First-principles data

CaZrIr6Si4 in P6/mmm / r²SCAN / density of states within about 0.4 eV of the Fermi energy 0.318 states/eV per atom
TiTa5Al2C4 in P3m1, -2.4% uniaxial strain along [11-20] / LDA / density of states within about 0.4 eV of the Fermi energy 0.279 states/eV per atom / ΔE vs. the undeformed cell 9.753 meV atom⁻¹ / uniaxial stress (+ tensile, − compressive) -9.871 GPa
CsKWF6 in I-4m2, no. 119 / PBEsol (remark: doubtful) / density of states within about 0.4 eV of the Fermi energy 0.845 states/eV per atom
InB5N6 in P-6m2, no. 187 / optB88-vdW (remark: doubtful) / density of states within about 0.4 eV of the Fermi energy 0.069 states/eV per atom
ordered PdSe1.5S0.5 in Pc, no. 7, under 2 GPa pressure / r²SCAN / density of states within about 0.4 eV of the Fermi energy 0.541 states/eV per atom
Ti3B2Si in P63/mmc, +1.6% biaxial strain in the (0001) plane / PBEsol / density of states within about 0.4 eV of the Fermi energy 0.596 states/eV per atom / ΔE vs. the undeformed cell 4.858 meV atom⁻¹ / average in-plane stress (tensile positive) 3.489 GPa
ordered Ta0.5Nb0.5O2 in P21/c, no. 14, +3% strain along [100], no Poisson relaxation / PBEsol / density of states within about 0.4 eV of the Fermi energy 0.450 states/eV per atom / ΔE vs. the undeformed cell 11.28 meV atom⁻¹ / uniaxial stress (+ tensile, − compressive) 10.65 GPa
GeSi5C5Sn in Pm, +1% biaxial strain in the (001) plane / PBE+D3(BJ) / density of states within about 0.4 eV of the Fermi energy 0.102 states/eV per atom / ΔE vs. the undeformed cell 2.485 meV atom⁻¹ / average in-plane stress (tensile positive) 3.346 GPa
Ta2Nb3TiC6 in Pm, -3.6% uniaxial strain along [010] / PBEsol / density of states within about 0.4 eV of the Fermi energy 0.334 states/eV per atom / ΔE vs. the undeformed cell 24.51 meV atom⁻¹ / uniaxial stress (+ tensile, − compressive) -19.93 GPa
NiVTe4 in P21/m, no. 11, uniaxially strained by -1.2% along [010] / PBE / density of states within about 0.4 eV of the Fermi energy 0.556 states/eV per atom
Ta3VS10 in P4mm, no. 99, under 4 GPa pressure / PBE / density of states within about 0.4 eV of the Fermi energy 0.483 states/eV per atom / spin polarization near the Fermi level 7.16 %
ordered TiSSe0.5Te0.5 in P3m1, no. 156 / PBE+D3(BJ) / density of states within about 0.4 eV of the Fermi energy 0.622 states/eV per atom
PbSiCSn in Cm, no. 8, under 1.5 GPa pressure / PBEsol / density of states within about 0.4 eV of the Fermi energy 0.329 states/eV per atom
TaVN2 in P-6, no. 174 / PBEsol / density of states within about 0.4 eV of the Fermi energy 0.228 states/eV per atom
HfNbTi2O8 in Pm / revTPSS (remark: doubtful) / density of states within about 0.4 eV of the Fermi energy 0.311 states/eV per atom / spin polarization near the Fermi level 44.72 %
Co5Pd3Si2Ge2 in Pmm2, no. 25, under 4.5 GPa pressure / PBE / density of states within about 0.4 eV of the Fermi energy 0.766 states/eV per atom / spin polarization near the Fermi level -17.10 % / highest spin moment of any atom 0.603 μ_B
HfNb2TiO8 in Pm, -2.4% uniaxial strain along [100] / LDA / density of states within about 0.4 eV of the Fermi energy 0.452 states/eV per atom
W3Ta3Co7 in R3m / LAK / density of states within about 0.4 eV of the Fermi energy 1.021 states/eV per atom
Au4In7Bi in Amm2, no. 38, +2.4% (100) biaxial strain / PBE / density of states within about 0.4 eV of the Fermi energy 0.371 states/eV per atom / average in-plane stress (tensile positive) 1.531 GPa
TiS in Fm-3m, no. 225 / PBE / density of states within about 0.4 eV of the Fermi energy 0.953 states/eV per atom
Nb2CN in R-3m, no. 166 / PBEsol / density of states within about 0.4 eV of the Fermi energy 0.321 states/eV per atom
Pd4Se3S5 in R3, +3% biaxial strain in the (10-10) plane / PBEsol (remark: doubtful: the average over energy may be far from the value at the Fermi level itself, and can even change the other way) / density of states within about 0.4 eV of the Fermi energy 0.567 states/eV per atom
ordered Ta0.5Nb0.5N in P-6, no. 174, uniaxially strained by +2% along [0001] / PBE+rVV10L / density of states within about 0.4 eV of the Fermi energy 0.133 states/eV per atom
ordered W0.5Mo0.5N in P3m1, no. 156, 6% unlike-species pairs, P3m1 ordering / PBEsol / density of states within about 0.4 eV of the Fermi energy 0.381 states/eV per atom
Pb2Ge5Si5 in P3m1 / r²SCAN / density of states within about 0.4 eV of the Fermi energy 0.098 states/eV per atom
Ta10Ge3Si3 in Fmm2, +3% uniaxial strain along [001] / LAK / density of states within about 0.4 eV of the Fermi energy 0.434 states/eV per atom / ΔE vs. the undeformed cell 13.99 meV atom⁻¹ / uniaxial stress (+ tensile, − compressive) 8.716 GPa
GeCO4 in P4/nbm, no. 125, at the lattice parameters of SnCO4 / PBEsol (remark: doubtful) / density of states within about 0.4 eV of the Fermi energy 0.542 states/eV per atom
K3BiNb2O9 in P4mm, +3.6% biaxial strain in the (001) plane / rSCAN / density of states within about 0.4 eV of the Fermi energy 0.184 states/eV per atom
beta-CoAl / PBE (remark: doubtful) / density of states within about 0.4 eV of the Fermi energy 0.448 states/eV per atom
Zn3O4 in Fd-3m, no. 227, at the lattice parameters of Ni3O4 / r²SCAN / density of states within about 0.4 eV of the Fermi energy 0.740 states/eV per atom
K3NaCrCl6 in R-3m, at 4 GPa / LDA / density of states within about 0.4 eV of the Fermi energy 0.205 states/eV per atom / spin polarization near the Fermi level 100 % / highest spin moment of any atom 3.920 μ_B
ordered CoGe0.25Si0.75 in P21, no. 4 / WC / density of states within about 0.4 eV of the Fermi energy 0.620 states/eV per atom